Calculated properties

Crystal	Space group	Method	Distance to the next valence band [eV]
C13H14ClNO2S2	P21	r2SCAN+rVV10	0.00
SrNdIO6	P-31c	r2SCAN	0.00
KCd4SbP2	R-3m	r2SCAN+rVV10	0.00
Sr2TiGeO6	Fm-3m	r2SCAN	0.00
LaCuW2O8	P-1	r2SCAN	0.44
Cs2PbMgI6	Fm-3m	r2SCAN+rVV10	0.00
Cs2TmLuS4	P-3m1	r2SCAN+rVV10	0.00
Mg2PH	R-3m	r2SCAN	0.00